First-principles data

Mg₅CBi₂ [Pnma] was studied in r2SCAN+rVV10, where its density equals 5.39 g/cm3, its energy relative to competing phases equals 54 meV atom⁻¹, its cohesive energy (E_coh) equals 2.88 eV per atom and its density of states at the Fermi level equals 0.01 per eV per atom. Within r²SCAN, Cd₂Cu₂O₅ [P2/c] is found to have a density of 6.53 g/cm3, an energy relative to competing phases of 1 meV atom⁻¹ and a cohesive energy (E_coh) of 3.64 eV per atom. CuPtLi₂ [F-43m] was studied in r²SCAN, where its density equals 8.72 g/cm3, its cohesive energy (E_coh) equals 3.56 eV per atom and its density of states at the Fermi level equals 0.173 per eV per atom. Within r²SCAN, TiMgLaN₃ [Imm2] is found to have a density of 5.45 g/cm3, an energy relative to competing phases of 50 meV atom⁻¹ and a cohesive energy (E_coh) of 5.62 eV per atom.